First-principles data

PBEsol run on wurtzite aluminium nitride, Ge-on-Al substitution (Ge_Al), charge state -1 finished: distance from Ge to N (the 3 nearest N) = 2.03 Å, stretching force constant between Ge and N (the 3 nearest N) = 6.7 eV/Å², distance from Ge to N (the 4th nearest N) = 2.68 Å, stretching force constant between Ge and N (the 4th nearest N) = 0.7 eV/Å²